Calculated properties

PBE+D3(BJ) predicts that the (010) surface of GeSi2N4 (P21/m) (5.9 Å film) (remark: doubtful: it includes the strain energy of another functional's geometry) has a surface energy of 2.69 J/m2. LDA gives the (11-20) surface of AuAg3 (R-3m) (5.8 Å film) (remark: doubtful: it includes the strain energy of another functional's geometry) a surface energy of 1.66 J/m2.